Computed values

When CaCl2 (Fm-3m) is calculated with GLLB-SC, the theoretical band gap is 8.47 eV. In the lab, CaCl2 (Pnnm) shows a band gap of 10.5 eV (single crystal, XPS and quantum yield).

When RhPt (#123) (1/1 superlattice) is calculated with TPSS, the theoretical band gap is 0.00 eV.

We ran GGA-PBEsol on HgHfO3 (R-3c) and found that its theoretical band gap is 1.40 eV.

We ran revPBE on 2H-tungsten diselenide (#194) and found that its theoretical band gap is 0.90 eV. Measurements on WSe2 (P63/mmc) find a band gap of 1.2 eV (n-type).